r²SCAN predicts that a (010)-oriented IrRbGe surface (Cmcm) has a vacuum work function of 1.8 eV. r²SCAN predicts that the (100) surface of ThAs (Fm-3m) has a vacuum work function of 3.0 eV. GGA-PBE predicts that the (001) surface of MgCuGe (P4/nmm) has a vacuum work function of 4.0 eV. r²SCAN+rVV10 predicts that a (110)-oriented BiPdSrBa surface (F4̄3m) has a vacuum work function of 2.5 eV. r²SCAN+rVV10 gives a (001)-oriented PdKTe surface (P4/nmm) a vacuum work function of 1.9 eV. GGA-PBE predicts that the (0001) surface of BaY2Au3Ge3 (P-3m1) has a vacuum work function of 1.6 eV. r²SCAN+rVV10 predicts that a (210)-oriented δ-vanadium nitride surface has a vacuum work function of 3.7 eV. Experimentally, VN (Fm-3m) has a work function of 3.56 eV. GGA-PBE predicts that a (001)-oriented Rh₅Lu₄Sr surface (P4/mmm) has a vacuum work function of 2.1 eV. GGA-PBE gives a (111)-oriented AuIrSr₂ surface (Fm3̄m) a vacuum work function of 3.1 eV. r²SCAN gives a (010)-oriented PtRhGe surface (Pnma) a vacuum work function of 5.0 eV. GGA-PBE predicts that a (331)-oriented cubic lanthanum dihydride surface has a vacuum work function of 2.0 eV. r²SCAN gives the (010) surface of Mg2In (Cmcm) a vacuum work function of 3.8 eV. GGA-PBE predicts that a (130)-oriented YLu₄ON₄ surface (I4/m) has a vacuum work function of 1.8 eV. r²SCAN+rVV10 gives a (100)-oriented Tc₂WY surface (Fm3̄m) a vacuum work function of 3.7 eV. GGA-PBE predicts that the (10-11) surface of LaRh (P63/mmc) has a vacuum work function of 3.2 eV. r²SCAN+rVV10 gives a (0001)-oriented Ta₂RbPSe₂ surface (P6₃/mmc) a vacuum work function of 2.5 eV. r²SCAN+rVV10 predicts that a (001)-oriented SnAl₅SrCs surface (P4/nmm) has a vacuum work function of 1.8 eV. GGA-PBE predicts that a (111)-oriented CsCl-type PdMg surface has a vacuum work function of 4.0 eV. r²SCAN gives a (001)-oriented Au₂Os₃Hf₄Na surface (P4/mmm) a vacuum work function of 1.7 eV. GGA-PBE predicts that a (0001)-oriented Sn₅Ni₃Cs₂ surface (R3̄m) (no spin) has a vacuum work function of 1.8 eV. GGA-PBE predicts that a (101̄0)-oriented Pa₂Ce surface (P6/mmm) has a vacuum work function of 3.5 eV. r²SCAN+rVV10 predicts that a (001)-oriented Ru₂YGe₂ surface (I4/mmm) has a vacuum work function of 2.7 eV. r²SCAN+rVV10 predicts that a (001)-oriented ThNTe surface (P4/nmm) has a vacuum work function of 6.2 eV. GGA-PBE gives a (110)-oriented WV surface (P4/nmm) a vacuum work function of 4.8 eV.